Computed values

formation of adsorbed atomic Al and adsorbed N(CH3)2 from Al(N(CH3)2)* on Mo(110) by optB88-vdW//rev-vdW-DF2 (remark: the same calculation in rev-vdW-DF2 missed its lab check) => transition-state energy relative to the adsorbed reactant 0.56 eV
C2* → 2 C* on the Ir(211) surface by rev-vdW-DF2 (remark: this method missed its lab check) => transition-state energy relative to the adsorbed reactant 1.48 eV
the reaction H2* → 2 H* on Ru(0001) precovered with 2.9 tmm per nm², 1.02 nm² cell, tmm: trimethylenemethane by optB88-vdW//rev-vdW-DF2 (remark: the same calculation in rev-vdW-DF2 missed its lab check on clean surfaces' barriers; an adsorbed state may be short-lived) => transition-state energy relative to the adsorbed reactant 0.07 eV
the reaction Co(acac)* → Co(CH3C(O)CHC(CH2)O)* + H* on Al/Co-terminated CoAl(110), acac: acetylacetonate by rev-vdW-DF2 (remark: this method missed its lab check; the program warned about an electronic state) => transition-state energy relative to the adsorbed reactant 0.85 eV
*Ni(CH2CHCH) → *Ni + *CH2CHCH on NiSi(111), Ni/Si-terminated by optB88-vdW//rev-vdW-DF2 (remark: the same calculation in rev-vdW-DF2 missed its lab check; the saddle has no imaginary mode on a rigid slab) => transition-state energy relative to the adsorbed reactant 0.73 eV
formation of cyclo[CCCH2CHCHCCH2CH]* and H* from cyclo[CCCH2CHCHCHCH2CH]* on the Rh(211) facet by r²SCAN+rVV10//rev-vdW-DF2 (remark: the same calculation in rev-vdW-DF2 missed its lab check; the slab's lower magnetic state isn't used) => transition-state energy relative to the adsorbed reactant 0.98 eV
CH3Br(ads) → CH3(ads) + Br(ads) on Si-terminated TaSi2(10-12) by RPBE//rev-vdW-DF2 (remark: the reactant is unbound in this method, so this means little) => transition-state energy relative to the adsorbed reactant 1.09 eV
reaction Ti(CH3NCH2)(N(CH3)2)3* → Ti(N(CH3)2)3* + CH3NCH2* on Si-terminated C49-TiSi2(021) (axes a < c < b) by optB88-vdW//rev-vdW-DF2 (remark: the same calculation in rev-vdW-DF2 missed its lab check; the saddle has no imaginary mode on a rigid slab; the barrier may be too low, as DFT didn't follow the whole path) => transition-state energy relative to the adsorbed reactant 1.24 eV
Al(CH3)2Cl* → Al(CH3)Cl* + CH3* on Al/Ir-terminated IrAl(110) by rev-vdW-DF2 (remark: this method missed its lab check; only an estimate, as no saddle converged) => transition-state energy relative to the adsorbed reactant 0.16 eV, E_TS relative to the gas-phase reactant -1.77 eV
SiH2CH3* → CH3* + SiH2* on the Si-terminated (10-11) surface of hexagonal MoSi2 by optB88-vdW//rev-vdW-DF2 (remark: the same calculation in rev-vdW-DF2 missed its lab check; the barrier may be far too high, as the path may not begin at the reactant's lowest pose) => transition-state energy relative to the adsorbed reactant 0.87 eV
NH3* → NH2* + H* on Hf/N-terminated HfN(100) by optB88-vdW//rev-vdW-DF2 (remark: the same calculation in rev-vdW-DF2 missed its lab check; the program warned about an electronic state) => transition-state energy relative to the adsorbed reactant 1.06 eV, E_TS relative to the gas-phase reactant -0.05 eV
CH3CNHCH2* -> CH3CNCH2* + H* on δ-Ni2Si(100) with Ni termination, in the b < a < c setting by rev-vdW-DF2 (remark: this method missed its lab check) => transition-state energy relative to the adsorbed reactant 1.31 eV
CHCCHC* dissociation to 2 CHC* on Cu(111) by optB88-vdW//rev-vdW-DF2 (remark: the same calculation in rev-vdW-DF2 missed its lab check) => transition-state energy relative to the adsorbed reactant 0.96 eV
the reaction C6H6* → CHCHCHCHCHCH* on W(110) by RPBE//rev-vdW-DF2 => transition-state energy relative to the adsorbed reactant 1.00 eV, E_TS relative to the gas-phase reactant 0.03 eV
the reaction RuCl2(CO)3* → RuCl2(CO)2* + CO* on Al-terminated RuAl(100) by rev-vdW-DF2 (remark: this method missed its lab check; it probably has a faster way to split) => transition-state energy relative to the adsorbed reactant 0.72 eV, E_TS relative to the gas-phase reactant -3.74 eV
reaction SiCl4* → SiCl3* + Cl* on Si-terminated PtSi(011) (axes b < a < c) precovered with 15.8 Si per nm², simulation cell of 1.58 nm² in the surface plane by RPBE//rev-vdW-DF2 (remark: the search may have missed a lower arrangement of the layer; the reactant is unbound in this method, so this means little) => transition-state energy relative to the adsorbed reactant 0.94 eV